* GaMnGeO5 (Pnnm): r2SCAN+U largest atomic magnetic moment 3.31 μB, μ_0M_s 0.00 T, energy of the lowest non-ferromagnetic order relative to the ferromagnetic state -44 meV per magnetic atom
* ZrTe4 (P21/m): r2SCAN meta-GGA mass per unit volume 5.58 g/cm3, signed distance to the hull of all other phases (positive above) 13 meV per atom, cohesion energy 3.62 eV per atom